Computed values

1. Ti at the Σ11 [1-10] symmetric tilt grain boundary with (113) boundary plane in fcc Cu, 1.18 solutes per nm² of boundary: DFT-r2SCAN (remark: this method missed its lab check) segregation energy from its most stable site in bulk Cu (negative if bound) (most stable site) -0.17 eV